Crystal	System	Theory	Remark	Zr 3d core-level shift relative to the free ZrF4 molecule (solid BE from E_F, molecular BE from E_vac) [eV]
orthorhombic Hf0.5Zr0.5O2 between TiN(111) electrodes	Zr atom (bonded to 6 O at 2.13 to 2.42 Å; 2.5 Å into the orthorhombic Hf0.5Zr0.5O2 from the electrode's outer plane that the polarization points towards) in a stack	PBEsol ΔSCF on r2SCAN geometries	atoms' shifts narrowly missed their lab check; one small model of the interface; the stack's own moments are left out; a final state screened by an electron from the metal, up to 1 eV under the poorly screened one; the oxide's binding energies are probably too high	-10.12
monoclinic ZrO2(010) between TiN(001) electrodes with 5.5 more O per nm²	Zr atom (bonded to 8 O at 2.08 to 2.51 Å; 2.1 Å from the defect's centre; 3.1 Å into the monoclinic ZrO2(010) from the electrode's outer plane) at an O vacancy (2.0 Å into the monoclinic ZrO2(010) from the electrode's outer plane) in a stack	PBEsol ΔSCF on r2SCAN geometries	atoms' shifts narrowly missed their lab check; one small model of the interface; includes a wider rearrangement of the stack; atoms move off their sites; the defect has rebonded away from its first site; a final state screened by an electron from the metal, up to 1 eV under the poorly screened one; the oxide's binding energies are probably too high	-8.85